1. La₃Pt₂In₃ in P-62m, Gd replacing La (GdLa), 1 in 9: DFT (PBEsol) density of electronic states g(E) within roughly 0.4 eV on either side of the Fermi level 0.647 states/eV per atom, spin polarization around the Fermi energy -2.19 %, net spin magnetic moment per cell 7.061 μ_B, max. atomic spin moment ms 6.988 μ_B
2. CaHf₃Pd₁₂ in P4/mmm: DFT (PBEsol) density of electronic states g(E) within roughly 0.4 eV on either side of the Fermi level 0.330 states/eV per atom
3. La₂PdCu₃Al₄ in P-4m2, neutral antisite La on the Pd sublattice (LaPd), 40-atom cell: HSE06 hybrid DFT density of electronic states g(E) within roughly 0.4 eV on either side of the Fermi level 0.478 states/eV per atom
4. PtPd4Cu3 in Pmma: DFT-LDA density of electronic states g(E) within roughly 0.4 eV on either side of the Fermi level 0.928 states/eV per atom